PBE0-D3(BJ)/SMD//B3LYP-D4 gives Si-C scission of SiF3-C6H5 by F⁻ in water, modelling a low-k film before or after plasma exposure (3 further explicit waters, etchant at 1 mol/L, associative path) (remark: this method missed its lab check) a Δ‡G at 25 °C (greatest increase from the reactants or any preceding local minimum) of 112.6 kJ mol⁻¹ and a log10 of the Eyring rate constant per bond (s⁻¹) at 25 °C and 1 M etchant of -6.9.

ωB97M-V/SMD//B3LYP-D4 predicts that cleavage of the Si–O bond in Si(CH3)2(OH)-OSi(OH)3, a molecular model of low-k organosilicate glass, by the HF2⁻ ion in water (3 further explicit waters, etchant at 1 mol/L, an alternative to the lowest path found, direct path with no adduct) (remark: this method missed its lab check) has a Δ‡G at 25 °C (greatest increase from the reactants or any preceding local minimum) of 79.0 kJ mol⁻¹.

ωB97M-V/SMD//B3LYP-D4 predicts that the aqueous cleavage of the Sc-N bond of ScF2(H2O)-NHSc(OH)2(H2O) (a cluster model of ScN) by H2O2 (keeping its O-O bond) (3 further explicit waters, etchant at 1 mol/L, an alternative to the lowest path found, a path on which the metal first binds the new group) (remark: this method missed its lab check; the metal has fewer neighbors than in many solids, so may react far more easily than its film; the metal may hold too few waters; ωB97M-V's barriers on metals are below measured ones; forms with a further bridge, which can be much lower, were left out) has a Δ‡G at 25 °C (greatest increase from the reactants or any preceding local minimum) of 58.7 kJ mol⁻¹.

ωB97M-V/C-PCM//B3LYP-D4 predicts that the aqueous cleavage of the Si-O bond of Si(CH3)(OH)2-OSiH3 (a cluster model of a low-k organosilicate) by acid hydrolysis with H3O⁺ (no further explicit waters, etchant at 1 mol/L, associative path) (remark: this method missed its lab check; with so few waters the barrier may be far off) has a Δ‡G at 25 °C (greatest increase from the reactants or any preceding local minimum) of 55.3 kJ mol⁻¹ and a log10 of the Eyring rate constant per bond (s⁻¹) at 25 °C and 1 M etchant of 3.1.

r²SCAN-D4/SMD//B3LYP-D4 predicts that the aqueous cleavage of the Si-O bond of SiF3-OGa(OH)2(H2O) (a cluster model of a silicate of Ga) by HF (3 further explicit waters, etchant at 1 mol/L, an alternative to the lowest path found, associative path) (remark: this method missed its lab check; the metal has fewer neighbors than in many solids, so may react far more easily than its film; the metal may hold too few waters; forms with a further bridge, which can be much lower, were left out) has a Δ‡G at 25 °C (greatest increase from the reactants or any preceding local minimum) of 38.3 kJ mol⁻¹.

PBE0-D3(BJ)/SMD//B3LYP-D4 predicts that the hydrolysis of the Ge-H bond of GeH(SiH3)2-H (a cluster model of SiGe) by water assisted by NH3 in aqueous solution (3 further explicit waters, etchant at 1 mol/L, direct path with no adduct) (remark: this method missed its lab check; ωB97M-V's barriers for Ge and SiGe are far above those from measured etch rates) has a Δ‡G at 25 °C (greatest increase from the reactants or any preceding local minimum) of 135.3 kJ mol⁻¹ and a log10 of the Eyring rate constant per bond (s⁻¹) at 25 °C and 1 M etchant of -10.9.

r²SCAN-D4/SMD//B3LYP-D4 predicts that Ti–O bond cleavage by HF in the titanium silicate cluster model Ti(OH)3-OSi(OH)3 in aqueous solution (3 further explicit waters, etchant at 1 mol/L, a path on which the metal first binds the new group) (remark: this method missed its lab check; the metal has fewer neighbors than in many solids, so may react far more easily than its film; the metal may hold too few waters; ωB97M-V's barriers on metals are below measured ones; forms with a further bridge, which can be much lower, were left out) has a Δ‡G at 25 °C (greatest increase from the reactants or any preceding local minimum) of 44.0 kJ mol⁻¹ and a log10 of the Eyring rate constant per bond (s⁻¹) at 25 °C and 1 M etchant of 5.1.

LC-ωPBE-D3(BJ)/SMD//B3LYP-D4 predicts that rupture of the Mo–O bond of MoO2(OH)-OMoO2OH (a molecular model of MoO3) on attack by acetic acid in water (3 further explicit waters, etchant at 1 mol/L, a second alternative to the lowest path found, a path on which the metal first binds the new group) (remark: this method missed its lab check; the metal has fewer neighbors than in many solids, so may react far more easily than its film; the metal may hold too few waters; ωB97M-V's barriers on metals are below measured ones; forms with a further bridge, which can be much lower, were left out) has a Δ‡G at 25 °C (greatest increase from the reactants or any preceding local minimum) of 56.0 kJ mol⁻¹.

LC-ωPBE-D3(BJ)/SMD//B3LYP-D4 gives the aqueous oxidation of the Si-H bond of Si-H on the dimer of a nine-atom cage cut from Si(100) and capped with H (a cluster model of silicon) by peracetic acid with HF (3 further explicit waters, etchant at 1 mol/L, its parts already together, one-step oxidation) (remark: this method missed its lab check) a Δ‡G at 25 °C (greatest increase from the reactants or any preceding local minimum) of 149.3 kJ mol⁻¹ and a common logarithm of the transition-state theory (TST) rate per bond per second with 1 molar pre-associated etchant at 25 °C of -13.4.

ωB97M-V/C-PCM//B3LYP-D4 predicts that the aqueous Ge(SiH3)(OH)2-SiH3 + OH⁻ reaction (Ge–Si cleavage, SiGe cluster model) (2 further explicit waters, etchant at 1 mol/L, an alternative to the lowest path found, associative path) (remark: this method missed its lab check; ωB97M-V's barriers for Ge and SiGe are far above those from measured etch rates) has a Δ‡G at 25 °C (greatest increase from the reactants or any preceding local minimum) of 56.2 kJ mol⁻¹.

ωB97M-V/C-PCM//B3LYP-D4 gives Zn-Se bond oxidation in an aqueous medium with Br2 as the oxidizing agent (ZnSe represented by a Zn(OH)(H2O)2-SeH cluster) (3 further explicit waters, etchant at 1 mol/L, an alternative to the lowest path found, multistep oxidation) (remark: this method missed its lab check; rough, as a constrained structure stands in for a saddle; the vibrations don't confirm a saddle; the metal has fewer neighbors than in many solids, so may react far more easily than its film; the metal may hold too few waters; ωB97M-V's barriers on metals are below measured ones) a Δ‡G at 25 °C (greatest increase from the reactants or any preceding local minimum) of 12.5 kJ mol⁻¹.

LC-ωPBE-D3(BJ)/SMD//B3LYP-D4 predicts that the aqueous cleavage of the Ti-O bond of Ti(OH)3-OTi(OH)3 (a cluster model of TiO2) by HF2⁻ (2 further explicit waters, etchant at 1 mol/L, a path on which the metal first binds the new group) (remark: this method missed its lab check; the metal has fewer neighbors than in many solids, so may react far more easily than its film; the metal may hold too few waters; ωB97M-V's barriers on metals are below measured ones; forms with a further bridge, which can be much lower, were left out) has a Δ‡G at 25 °C (greatest increase from the reactants or any preceding local minimum) of 43.0 kJ mol⁻¹ and a log10 of the Eyring rate constant per bond (s⁻¹) at 25 °C and 1 M etchant of 5.3.

ωB97M-V/SMD//B3LYP-D4 predicts that the aqueous cleavage of the Si-O bond of Si(OH)3-OSi(NH2)3 (a cluster model of silicon oxynitride) by OH⁻ (3 further explicit waters, etchant at 1 mol/L, associative path) (remark: this method missed its lab check) has a Δ‡G at 25 °C (greatest increase from the reactants or any preceding local minimum) of 56.2 kJ mol⁻¹, a log10 of the Eyring rate constant per bond (s⁻¹) at 25 °C and 1 M etchant of 2.9 and a log10 of the dilute-limit bimolecular TST rate constant per bond in M⁻¹ s⁻¹ at 25 °C of 4.7.

PBE0-D3(BJ)/SMD//B3LYP-D4 gives the solution-phase oxidation by HO2⁻ of the Si–Ge linkage in Si(OH)F2–GeH3 (a cluster mimicking SiGe, with water as solvent) (3 further explicit waters, etchant at 1 mol/L, multistep oxidation) (remark: this method missed its lab check; another of the molecules may react from a side branch more easily; rough, as its top isn't a saddle; ωB97M-V's barriers for Ge and SiGe are far above those from measured etch rates) a Δ‡G at 25 °C (greatest increase from the reactants or any preceding local minimum) of 47.3 kJ mol⁻¹ and a log10 of the Eyring rate constant per bond (s⁻¹) at 25 °C and 1 M etchant of 4.5.

r²SCAN-D4/SMD//B3LYP-D4 gives the breaking of the Si-O bond by H2O attack on Si(CH3)(OH)2-OH (a molecular model of low-k organosilicate) in aqueous media (3 further explicit waters, in pure water, an alternative to the lowest path found, associative path) (remark: this method missed its lab check) a Δ‡G at 25 °C (greatest increase from the reactants or any preceding local minimum) of 102.0 kJ mol⁻¹.

r²SCAN-D4/SMD//B3LYP-D4 predicts that the aqueous SiH2(GeH3)-GeH3 + OH⁻ reaction (Si–Ge cleavage, SiGe cluster model) (2 further explicit waters, etchant at 1 mol/L, associative path) (remark: this method missed its lab check; ωB97M-V's barriers for Ge and SiGe are far above those from measured etch rates) has a Δ‡G at 25 °C (greatest increase from the reactants or any preceding local minimum) of 42.2 kJ mol⁻¹ and a log10 of the Eyring rate constant per bond (s⁻¹) at 25 °C and 1 M etchant of 5.4.

ωB97M-V/SMD//B3LYP-D4 gives the Ga-N bond-breaking step in wet etching of GaN (modeled by the GaCl2(H2O)-NHGa(OH)2(H2O) cluster) by liquid water (3 further explicit waters, in pure water, hydrolysis) (remark: this method missed its lab check; the metal has fewer neighbors than in many solids, so may react far more easily than its film; the metal may hold too few waters; ωB97M-V's barriers on metals are below measured ones; forms with a further bridge, which can be much lower, were left out) a Δ‡G at 25 °C (greatest increase from the reactants or any preceding local minimum) of 51.8 kJ mol⁻¹ and a log10 of the pseudo-first-order Eyring rate constant per bond in s⁻¹ at 25 °C in pure water of 3.7.

ωB97M-V/SMD//B3LYP-D4 predicts that the aqueous oxidation of the In-P bond of In(OH)2(H2O)-PH2 (a cluster model of InP) by H2O2 (4 further explicit waters, etchant at 1 mol/L, an alternative to the lowest path found, multistep oxidation) (remark: this method missed its lab check; probably too high, as this functional overestimates saddles with a long O-O bond; the metal has fewer neighbors than in many solids, so may react far more easily than its film; the metal may hold too few waters; ωB97M-V's barriers on metals are below measured ones) has a Δ‡G at 25 °C (greatest increase from the reactants or any preceding local minimum) of 120.9 kJ mol⁻¹.

r²SCAN-D4/SMD//B3LYP-D4 gives aqueous Si-Br hydrolysis on post-halogen-etch Si (Si(SiH3)3-Br cluster) with H3O⁺ as the acid (no further explicit waters, etchant at 1 mol/L, direct path with no adduct) (remark: this method missed its lab check; with so few waters the barrier may be far off) a Δ‡G at 25 °C (greatest increase from the reactants or any preceding local minimum) of 195.5 kJ mol⁻¹ and a log10 of the Eyring rate constant per bond (s⁻¹) at 25 °C and 1 M etchant of -21.5.

ωB97M-V/C-PCM//B3LYP-D4 gives the aqueous reaction of H2SO5 with GeH(OH)2-GeH3 (a model cluster for germanium) that oxidizes the Ge–Ge bond (3 further explicit waters, etchant at 1 mol/L, its parts already together, multistep oxidation) (remark: this method missed its lab check; B3LYP-D4 and ωB97M-V disagree, so the saddle may be misplaced; probably too high, as this functional overestimates saddles with a long O-O bond; ωB97M-V's barriers for Ge and SiGe are far above those from measured etch rates) a Δ‡G at 25 °C (greatest increase from the reactants or any preceding local minimum) of 110.4 kJ mol⁻¹ and a common logarithm of the transition-state theory (TST) rate per bond per second with 1 molar pre-associated etchant at 25 °C of -6.5.

r²SCAN-D4/SMD//B3LYP-D4 gives the solution-phase oxidation by HO2⁻ of the Ge–Si linkage in Ge(SiH3)(OH)2–SiH3 (a cluster mimicking SiGe, with water as solvent) (2 further explicit waters, etchant at 1 mol/L, multistep oxidation) (remark: this method missed its lab check; ωB97M-V's barriers for Ge and SiGe are far above those from measured etch rates) an activation free energy at 25 °C (largest rise from the reactants or any earlier minimum, on or off the pathway) of 25.9 kJ mol⁻¹ and a log10 of the Eyring rate constant per bond (s⁻¹) at 25 °C and 1 M etchant of 8.3.

PBE0-D3(BJ)/SMD//B3LYP-D4 predicts that aqueous-phase scission of the germanium–oxygen bond in Ge(OH)3-OGe(OH)3 (a molecular model for GeO2) by H3PO4 (1 further explicit water, etchant at 1 mol/L, associative path) (remark: this method missed its lab check) has a Δ‡G at 25 °C (greatest increase from the reactants or any preceding local minimum) of 46.3 kJ mol⁻¹ and a log10 of the Eyring rate constant per bond (s⁻¹) at 25 °C and 1 M etchant of 4.7.

ωB97M-V/C-PCM//B3LYP-D4 gives aqueous-phase scission of the aluminum–arsenic bond in AlCl2(H2O)-AsH2 (a molecular model for AlAs) by HBr (3 further explicit waters, etchant at 1 mol/L, its parts already together, direct path with no adduct) (remark: this method missed its lab check; another path, with a much lower barrier, may be taken instead; the metal has fewer neighbors than in many solids, so may react far more easily than its film; the metal may hold too few waters; ωB97M-V's barriers on metals are below measured ones) a Δ‡G at 25 °C (greatest increase from the reactants or any preceding local minimum) of 36.5 kJ mol⁻¹ and a common logarithm of the transition-state theory (TST) rate per bond per second with 1 molar pre-associated etchant at 25 °C of 6.4.

r²SCAN-D4/SMD//B3LYP-D4 gives the aqueous cleavage of the Si-N bond of Si(OSi(OH)3)(OH)2-NHSiH3 (a cluster model of nitride with silica on it) by HF with HCl (3 further explicit waters, etchant at 1 mol/L, its parts already together, associative path) (remark: this method missed its lab check; ωB97M-V's Si-N barriers are far below those from measured etch rates) a Δ‡G at 25 °C (greatest increase from the reactants or any preceding local minimum) of 22.3 kJ mol⁻¹ and a common logarithm of the transition-state theory (TST) rate per bond per second with 1 molar pre-associated etchant at 25 °C of 8.9.